At the r²SCAN level, Te on Ru's site at the I2 stacking fault on (0001) in Ru [P63/mmc] shows a Bader charge of Te (on the site nearest the fault plane) of 0.08 e, a distance from Te to its nearest atom (on the site nearest the fault plane) of 2.743 Å, a Bader charge of Te (far from the fault) of 0.16 e, a distance from Te to its nearest atom (far from the fault) of 2.706 Å and a relaxation volume (far from the fault) of 6.2 Å³.